Calculated properties

We ran LDA against the same mixture relaxed again on orthorhombic intermetallic NaLi₆Au₅ in Immm, #71 (compare: mixture) and found that its E(compound) − E(competing-phase mixture) in DFT-LDA is 21 meV atom⁻¹.

We ran LDA against the same mixture relaxed again on LaCoSb2 in P4/nmm (compare: mixture) and found that its E(compound) − E(competing-phase mixture) in DFT-LDA is 11 meV atom⁻¹.

We ran LDA against the same mixture relaxed again on WSi in P4/nmm (compare: mixture) and found that its E(compound) − E(competing-phase mixture) in DFT-LDA is -3 meV atom⁻¹.

We ran LDA against the same mixture relaxed again on hexagonal nickel silicide (Ni₂Si₃) in P6₃/mmc, #194 (compare: mixture) and found that its E(compound) − E(competing-phase mixture) in DFT-LDA is 14 meV atom⁻¹.